Simulation summary

formula	space group	theory	result
RhAu2Ga8	No. 12	r²SCAN	electrons per atom (filled shells, Ga 4p) 1.9; band centre from the Fermi level (filled shells, Ga 4p) -4.13 eV
NiAuZn	P21/m	r²SCAN	electrons per atom (filled shells, Ni 3d) 9.0; band centre from the Fermi level (filled shells, Ni 3d) -1.36 eV; electrons per atom (filled shells, Au 5d) 9.7; band centre from the Fermi level (filled shells, Au 5d) -5.04 eV; electrons per atom (filled shells, Zn 3d) 10; band centre from the Fermi level (filled shells, Zn 3d) -7.54 eV